{"compound": "Mg7InCu2Ga2", "space_group": "P1", "system": "middle pair", "method": "PBEsol", "remark": "doubtful", "interaction energy of the pair (negative for attraction) [eV]": -0.012}
{"compound": "Pd2Au3CuSn6", "space_group": "C2/m", "system": "(110) facet, d_slab = 8.2 Å", "method": "vdW-DF-C09", "density of states within about 0.2 eV of the Fermi level [states/eV per atom]": 0.470}
{"compound": "MgPt2Ni", "space_group": "P4/mmm", "system": "neutral Ni-on-Mg antisite, 32-atom cell, from the pure elements", "method": "PBEsol", "formation energy [eV]": 1.49}
{"compound": "Ta2CoSi2", "space_group": "C2/m", "system": "(100) facet, d_slab = 4.2 Å", "method": "PBEsol", "surface energy [J/m²]": 2.77}